{"compound": "rutile HfO2", "system": "ε_biax = -2% in the (001) plane", "method": "DFT (PBE)", "strain energy E_s [meV/atom]": 12.30, "⟨σ_∥⟩ (tension positive) [GPa]": -7.655}
{"compound": "cubic KCdF3", "method": "GLLB-SC", "computed minimum vertical band gap [eV]": 7.999}
{"compound": "monoclinic SnSiO4", "space_group": "No. 7", "system": "ε_biax = -1% in the (001) plane", "method": "DFT (PBEsol)", "computed minimum vertical band gap [eV]": 2.774}
{"compound": "trigonal AlBN2", "space_group": "No. 156", "system": "-1.2% uniaxial deformation along [0001]", "method": "mBJ", "computed minimum vertical band gap [eV]": 6.075}
{"compound": "AlB2-type VB2", "space_group": "P6/mmm", "method": "DFT (PBEsol)", "cell parameter a [Å]": 2.983, "unit cell dimension c [Å]": 2.989, "mass density [g/cm^3]": 5.232, "average nearest-neighbor distance [Å]": 1.908, "experiment": "a = 3.001, c = 3.061 Å (AlB2 type), density = 5.1 g/cm³ (hexagonal, X-ray)"}
{"compound": "orthorhombic In2Ga4AlP7", "space_group": "No. 44", "method": "PBE+D3(BJ)", "computed band gap [eV]": 1.4}
{"compound": "tetragonal Hf2ZrGeO8", "space_group": "No. 115", "method": "DFT (PBE)", "volume per atom [A^3/atom]": 11}
{"compound": "trigonal SnSi5C6", "space_group": "No. 157", "method": "PBE+D3(BJ)", "heat of formation [eV atom⁻¹]": -0.1}
{"compound": "berthierite (FeSb2S4)", "space_group": "No. 62", "method": "PBE0", "computed minimum vertical band gap [eV]": 2.708}
{"compound": "tetragonal perovskite PbTiO3", "system": "ε_biax = +1% in the (110) plane", "method": "DFT (PBEsol)", "remark": "doubtful", "CBM effective mass [mₑ]": 0.85}
{"compound": "Sb2Se2Te", "system": "nanosheet, under an in-plane biaxial strain of +1.5%", "method": "revPBE+SOC", "remark": "doubtful: it includes the strain energy of another functional's geometry", "strain energy E_s [meV/atom]": -8.091}
{"compound": "hexagonal La2Ni4Zn3Ge3", "space_group": "No. 191", "system": "ε_biax = +2.4% in the (0001) plane", "method": "SevenNet-0 (machine-learned potential)", "strain energy E_s [meV/atom]": 8.003, "⟨σ_∥⟩ (tension positive) [GPa]": 2.988}
{"compound": "MgZnAl4O8", "space_group": "F-43m", "system": "+1.2% biaxial strain in the (001) plane", "method": "DFT (PBE)", "volume per atom [A^3/atom]": 10}
{"compound": "ReB2-type RuB2", "method": "r2SCAN+rVV10", "electronic density of states near the Fermi level (within about 0.2 eV) [states/eV per atom]": 0.331}
{"compound": "InAlAsSb", "space_group": "P3m1", "system": "+1.5% biaxial strain in the (10-10) plane", "method": "r2SCAN+D4", "strain energy E_s [meV/atom]": 4.608, "⟨σ_∥⟩ (tension positive) [GPa]": 1.694}
{"compound": "monoclinic CdCu3O4", "space_group": "No. 6", "system": "ε_biax = +2.4% in the (001) plane", "method": "r2SCAN meta-GGA", "remark": "doubtful: it includes the strain energy of another functional's geometry", "strain energy E_s [meV/atom]": 3.273}
{"compound": "trigonal BaI2", "space_group": "No. 164", "method": "PET-OMAD-S+D3(BJ) (machine-learned potential)", "ΔE relative to Pnma [meV/atom]": 122.3}
{"compound": "Na3BiSe3", "space_group": "P213", "system": "at 2 GPa", "method": "r2SCAN meta-GGA", "volume per atom [A^3/atom]": 24}
{"compound": "Cu6TaVSe8", "space_group": "P-4m2", "method": "DFT (PBEsol)", "volume per atom [A^3/atom]": 21}
{"compound": "cubic Rb2YCuCl6", "space_group": "No. 225", "method": "DFT (PBEsol)", "remark": "doubtful", "CBM effective mass [mₑ]": 2.29}
{"compound": "LuAgS2", "space_group": "I41/amd", "system": "-1.6% biaxial strain in the (100) plane", "method": "optB88-vdW", "computed minimum vertical band gap [eV]": 2.519}
{"compound": "Pt3Se4Te2", "space_group": "P3m1", "system": "-1% biaxial strain in the (0001) plane", "method": "r2SCAN+rVV10", "electronic density of states near the Fermi level (within about 0.2 eV) [states/eV per atom]": 0.288}
{"compound": "orthorhombic Ga2AlN3", "space_group": "No. 44", "method": "PBEsol+D3", "CBM effective mass [mₑ]": 0.21}
{"compound": "trigonal HfZrVN3", "space_group": "No. 156", "method": "AM05", "remark": "doubtful", "computed band gap [eV]": 0.0}
{"compound": "1T-TiTe2", "method": "DFT-LDA", "remark": "without LO-TO splitting", "highest Γ-point phonon frequency [cm⁻¹]": 282}
{"compound": "monoclinic SnGeSb4Te8", "space_group": "No. 12", "system": "(100) plane strained biaxially by +2%, remaining dimensions unchanged", "method": "rev-vdW-DF2", "average nearest-neighbor distance [Å]": 3.055, "shortest center-to-vertex distance in the Sb coordination polyhedron [Å]": 3.026, "first-shell Sb bond distance (max.) [Å]": 3.289}
{"compound": "rock-salt InN", "method": "DFT (PBEsol)", "shear modulus (VRH average) [GPa]": 105.5, "Young's modulus E in the Hill approximation [GPa]": 265.0, "second-order elastic constant C11 [GPa]": 290.6, "second-order elastic constant C12 [GPa]": 125.8, "second-order elastic constant C44 [GPa]": 124.5, "ν_VRH": 0.256}
{"compound": "VWN2", "space_group": "P4/mmm", "system": "on the lattice of TiWN2", "method": "rSCAN", "electronic density of states near the Fermi level (within about 0.2 eV) [states/eV per atom]": 0.622, "avg. Fermi velocity v_F [10⁵ m/s]": 3.740, "spin polarization near E_F [%]": 8.77, "maximum site-projected spin moment [Bohr magnetons]": 1.894}
{"compound": "cubic NbMnCoAl", "space_group": "No. 216", "system": "ε_biax = -0.5% in the (001) plane", "method": "DFT (PBEsol)", "strain energy E_s [meV/atom]": 0.880, "⟨σ_∥⟩ (tension positive) [GPa]": -2.091}
{"compound": "cubic KHgCl3", "space_group": "No. 221", "method": "TPSS", "computed band gap [eV]": 0.0}
{"compound": "Pb2LaTaO6", "space_group": "Pmm2", "method": "rVV10", "heat of formation [eV atom⁻¹]": -2.4}
{"compound": "Ba2CaV2O8", "space_group": "R-3m", "method": "r2SCAN meta-GGA", "magnetization M [μ_B/atom]": 0.0}